{"formula": "elementary step HCOOH* → HCOO* + H* on CH2CHCH2-covered Rh(211) with 2.8 preadsorbed CH2CHCH2 per nm²", "case": "1.07 nm² cell", "xc": "harmonic transition-state theory on rev-vdW-DF2", "remark": "this method missed its lab check on clean surfaces' barriers; any barrier to entering the layer is left out", "log10 of the unblocked reaction probability per gas-surface encounter at 300 °C (no blocking by the layer)": -0.1}
{"formula": "reaction Ir(CH2CHCHCH2)(Cp)* → Ir(cyclo[CCHCHCHCH])(CH2CHCHCH2)* + H* on Ir(111) precovered with 7.4 O per nm²", "case": "1.61 nm² cell", "xc": "harmonic transition-state theory on rev-vdW-DF2", "remark": "this method missed its lab check on clean surfaces' barriers; any barrier to entering the layer is left out; may be too fast, as any rise to the separated fragments isn't counted", "log10 of the unblocked reaction probability per gas-surface encounter at 300 °C (no blocking by the layer)": 0.0}
{"formula": "reaction Ru(tmm)(CO)3* → Ru(tmm)(CO)2* + CO* on Ru(10-15) precovered with 8.9 CO per nm²", "case": "1.69 nm² cell, tmm: trimethylenemethane", "xc": "harmonic transition-state theory on optB88-vdW//rev-vdW-DF2", "remark": "the same calculation in rev-vdW-DF2 missed its lab check on clean surfaces' barriers; may be too fast, as any rise to the separated fragments isn't counted", "log10 of the unblocked reaction probability per gas-surface encounter at 300 °C (no blocking by the layer)": 0.0}
{"formula": "elementary step (CH3)3CNH2* → CH3C(CH2)(CH3)NH2* + H* on CH2CHCH2-covered Mo(110) with 2.7 preadsorbed CH2CHCH2 per nm²", "case": "1.12 nm² cell", "xc": "harmonic transition-state theory on RPBE//rev-vdW-DF2", "remark": "any barrier to entering the layer is left out; may be too fast, as any rise to the separated fragments isn't counted", "log10 of the unblocked reaction probability per gas-surface encounter at 300 °C (no blocking by the layer)": -15.7}